Calculated properties

When Au2Ga2SeTe3 in Pmm2, #25 (at 4.5 GPa) is calculated with PBEsol (remark: doubtful), the mean Au-site bond distance (CN = 6) is 2.798 Å.
We ran PBE on AuTaO4 in P2/c, #13 and found that its mean Au-site bond distance (CN = 6) is 2.243 Å.